Simulation summary

r2SCAN predicts that an O atom (bonded to 1 In, 1 Ga and 2 Zn; 3.08 Å from the defect) at an O vacancy holding one H (charge +1; as H on metal; the missing O was bonded to 2 In, 1 Ga and 1 Zn; nearest metals Ga at 1.7 Å, Zn at 2.0 Å, In at 2.6 Å, In at 2.9 Å and Ga at 3.2 Å) in low-density a-InGaZnO4 model with ρ = 5.53 g·cm⁻³ (remark: not checked against measurements; a learned potential made the glass; without the cell's charged background, about 0.2 eV higher per unit of positive charge; with the core hole its sign may differ) has an initial-state O 1s core-level shift (CLS) from the mean O binding energy in the defect-free film of 0.65 eV and an initial-state ΔBE(O 1s) vs. the same atom without the defect of 0.11 eV.